Simulation summary

Calculations on a P–Ga defect pair (P_Ge–Ga_Ge) in Ge (at the experimental lattice parameters, charge state 0, C_3v symmetry) with HSE06 hybrid DFT yield a ⟨d(P–Ge)⟩ (defect P, 3 neighbors, 64-site cell, 1 k-point) of 2.402 angstrom.